DFT results

We ran optB88-vdW on Ru4CoAu4 in I4/mmm (-2.4% biaxial strain in the (100) plane) and found that its electronic density of states near the Fermi level (within about 0.2 eV) is 1.200 states/eV per atom, its degree of spin polarisation around EF is -23.91 % and its maximum local spin moment is 1.770 Bohr magnetons.